| formula | space group | case | theory | remark | result |
|---|---|---|---|---|---|
| WZnN2 | No. 186 | vanadium atom occupying a tungsten lattice site, 1 in every 8 substituted | SG4 | doubtful: it includes the strain energy of another functional's geometry | ΔE_sub -0.5 eV |
| Al5Cr3V | No. 44 | - | PBEsol | - | ΘD (elastic) 547.6 K |
| CaGa4 | I4/mmm | (100) surface, 6.5 Å film | HSE06 | doubtful: it includes the strain energy of another functional's geometry | specific surface energy 0.7 J/m² |
| Sc4TaN5 | Immm | - | vdW-DF2 | - | formation energy from the elements -1.9 eV/atom |
| AuSrP | No. 198 | yttrium atom occupying a strontium lattice site, 1 in every 8 substituted | PET-OMat-S+D3(BJ) (machine-learned potential) | - | ΔE_sub 0.0 eV |
| RbLaTl2I6 | R3 | In substituting for Tl (site 1 of 2), 1 in 6 | r2SCAN | - | lattice parameter a 8.771 Å; unit cell dimension c 22.86 Å; average nearest-neighbor distance at the 6-coordinate dopant site 3.480 Å; volume change per atom -0.316 % |
| Ta2CrRu | Fm-3m | Au substituting for Ru, 1 in 8 | rev-vdW-DF2 | doubtful: it includes the strain energy of another functional's geometry | ΔE_sub 2.1 eV |
| β-cristobalite SiO2 | No. 122 | bismuth atom occupying a silicon lattice site, 25% Bi doping | mBJ | - | total spin moment per cell 1 μB; highest spin moment of any atom 0.378 μB |
| Pt4S3Se5 | - | two-dimensional structure | r2SCAN | doubtful | ionisation energy 6.0 eV |
| Nb3Ta2HfN6 | No. 187 | neutral nitrogen interstitial, 48-atom host supercell | HSEsol | - | electronic DOS in a window of about ±0.4 eV centered on the Fermi energy 0.159 states/eV per atom |
| Y2Sc2BiTe3 | Cmmm | - | LDA (VWN) | - | electronic DOS in a window of about ±0.4 eV centered on the Fermi energy 0.691 states/eV per atom |
| ReUB4 | No. 65 | hafnium atom occupying a uranium lattice site, 1 in every 4 substituted | LDA | - | electronic DOS in a window of about ±0.4 eV centered on the Fermi energy 0.641 states/eV per atom |